First-principles data

| compound | space group | case | functional | remark | result |
|---|---|---|---|---|---|
| rutile TiO2 | P42/mnm | Al on Ti's site, net spin 1 μB at charge 0 and 0 μB at charge -1 | HISS | depends on the cell's size; from an extrapolated curve; such values missed their lab check | structural relaxation energy of the q = 0 state from the atomic positions of the q = -1 state 1.58 eV; Huang-Rhys parameter for charge state 0, from the relaxed geometry of charge state -1 42 |
| α-cristobalite SiO$_2$(101) slab with 4.9 single Si–OH groups per square nanometer of surface | - | reaction O-GaMe2* + iPrOH → O-GaMe(OiPr)* + CH4 (co-reactant's ligand exchange; following O-H* + GaMe3 → O-GaMe2* + CH4; the grafted Ga is bonded to one O and one OH of the surface), periodic cell with a 1.63 nm² cross section | transition-state theory on HSE06-D3(BJ)//r2SCAN+rVV10 | r2SCAN+rVV10 missed its lab check on barriers | log10 of the rate constant (s⁻¹) for reaction from the adsorbed state at 100 °C -1.7; log10 of the rate constant (s⁻¹) for reaction from the adsorbed state at 200 °C 1.4; log10 of the rate constant (s⁻¹) for reaction from the adsorbed state at 300 °C 3.5; log10 of the rate constant (s⁻¹) for reaction from the adsorbed state at 400 °C 4.9 |
| H_Si in Ti$_5$Si$_3$(0001) (Si/Ti-terminated, site depth 2.6 Å) | - | including vacancy formation, with H sitting at the side of the vacancy | RPBE on rescaled rev-vdW-DF2 geometries | the same calculation in rev-vdW-DF2 missed its lab check on pure metals | H-for-Si substitution energy vs. ½ H$_2$(g) and bulk Si 2.65 eV; segregation energy ΔE$_{seg}$ referenced to a like site 5.1 Å beneath the surface (negative values favour this site) -0.35 eV |
| β-phase Si$_3$N$_4$ (0001) surface with areal densities of 6.0 NH$_2$/nm² and 6.0 NH/nm² | - | band of the scissor of NH2 bonded to Hf and Si (3 modes per cell) at the reacting site after the step N-H* + HfI4 → N-HfI3* + HI, lateral cell size 1.5 nm² | DFT (PBEsol) | such values missed their lab check in r2SCAN+rVV10; the product may have lower forms | intensity-weighted mean harmonic frequency 1461 1/cm |
| beta-Ga$_2$O$_3$ | - | substitutional Br impurity at the O site, charge +2, spin 1/2, on the O site with 3 Ga at a mean 1.91 Å, about C1 symmetry, nucleus: Ga with 6 O at 1.92 to 2.16 Å, 2.16 Å from the atom with the most spin | DD-PBE0 on HSE06 geometries | this charge is never the stable one; the isotropic part lacks core polarization | Fermi contact term for ⁶⁹Ga -45.6 MHz; dipolar hyperfine coupling T(⁶⁹Ga) (A∥ = A$_{iso}$ + 2T) 2.09 MHz |
| gaseous TiCl2(OMe)2 | - | name: dichlorodimethoxotitanium | G0W0@ωB97X-D3(BJ)//ωB97X-D3(BJ) | not checked against measurements | binding energy of occupied level 13, counted from the highest, with levels of like energy grouped 31.0 eV |
| Si | - | C substitutional neighboring a Te substitutional, charge +1, spin 1/2, about C3v symmetry, nucleus: Si with 4 Si at 2.34 to 2.41 Å, 3.76 Å from the atom with the most spin, mean of 6 alike | DD-PBE0 on HSE06 geometries | sensitive to the k-mesh; the isotropic part lacks core polarization | ²⁹Si Fermi contact term -7.96 MHz; ²⁹Si anisotropic hyperfine parameter b (with A∥ = a + 2b) -1.13 MHz |
| H/Ge(111) at a coverage of one H on every top-layer Ge atom | - | etch step (*Ge)Ge(OH)3 + HCl(g) → *GeH + GeCl(OH)3(g) (HCl breaking the last Ge-Ge back bond), periodic slab with a lateral area of 1.25 nm² | RPBE//r2SCAN+rVV10 | not checked against measurements | reactant adsorption energy (negative if bound) -0.13 eV; overall reaction energy (isolated reactants to isolated products) -0.28 eV; ΔE (separated reactants → adsorbed products) -0.02 eV; energy required to desorb the volatile reaction product -0.26 eV |
| amorphous InGaZnO4 with 6.9 OH per nm² | - | reaction OH* + NH3 → NH2* + H2O (surface group's replacement), 1.16 nm² cell | transition-state theory on rev-vdW-DF2//r2SCAN+rVV10 | not checked against measurements; a higher saddle may lie on the way; one patch of a glass that a learned potential made; the barrier may be largely the molecule's release from another site; the products lie above the transition state | log10 of the rate constant (s⁻¹) for reaction from the adsorbed state at 400 °C 6.4 |
| indium gallium oxide (amorphous, 2 In per 1 Ga) | - | O atom (bonded to 2 In and 1 Ga; 3.97 Å from the defect) at an O vacancy (charge 0; the missing O was bonded to 4 In; nearest metals In at 1.8 Å, In at 2.1 Å, In at 2.3 Å, In at 2.7 Å and Ga at 3.7 Å) | LAK on r2SCAN geometries | such values missed their lab check; a learned potential made the glass | ¹⁷O quadrupolar coupling constant C_Q 4.77 MHz |
| layer of Si adatoms on the (100) surface of Ir | - | simulation cell of 1.19 nm² in the surface plane | rev-vdW-DF2 | at best metastable in rev-vdW-DF2 | φ (coverage 13.4 nm⁻²) 4.71 eV; Δq$_{Bader}$ per adsorbate (mean, negative for electron gain) at 13.4 nm⁻² 0.66 e |
| c-BP | - | interstitial N atom, -1 charge state, excluding phonon scattering by free carriers | PBEsol (partly with r2SCAN force constants) + T-matrix and Boltzmann transport | the same calculation in r2SCAN missed its lab check on dopants that give free carriers; may not be converged in the phonon mesh; from a small supercell, whose images affect the defect strongly; rough, as an atom is too loosely held to be harmonic | defect concentration at which κ$_{latt}$(300 K) is 10% below its defect-free value 7e+18 cm⁻³; defect concentration at which κ$_{latt}$(300 K) is 50% below its defect-free value 1.2e+20 cm⁻³ |